First-principles data

At the GW (G0W0 from r²SCAN) level, Ba2 O6 Sb1 Y1 (#225) (on the lattice of Ba2ScSbO6) shows a calculated bandgap energy of 6.54 eV. At the GW (G0W0 from HSE06) level, MgZn2S2Te (P3m1) shows a calculated bandgap energy of 2.01 eV. According to r²SCAN+rVV10, CaLaLiS3 (C2/m) has a calculated bandgap energy of 1.84 eV. According to r2SCAN, C15 NbCr2 (+2.4% uniaxial strain along [110]) has a calculated bandgap energy of 0.00 eV. At the evGW@r²SCAN level, Al1 Ga2 P3 (#21) (on the lattice of Ga2AlAs3) shows a calculated bandgap energy of 2.37 eV. According to evGW0@r²SCAN, Cd1 S3 Sr2 (#71) has a calculated bandgap energy of 3.48 eV. At the HISS+SOC level, I6 In1 Rb2 Sb1 (#146) (at 1 GPa) shows a calculated bandgap energy of 0.36 eV. At the TASK level, Cs3KAu2AsP (Pm) shows a calculated bandgap energy of 1.62 eV. At the optB86b-vdW+U level, O1 Ti6 (#162) shows a calculated bandgap energy of 0.00 eV. According to TM, As1 Cu1 Ga2 S2 (#119) has a calculated bandgap energy of 0.17 eV. At the optB88-vdW level, Au2 In1 O4 (#88) (on the lattice of Cu2InO4) shows a calculated bandgap energy of 0.00 eV. At the HSE06 level, C3 Ge1 Si4 (#215) shows a calculated bandgap energy of 0.00 eV.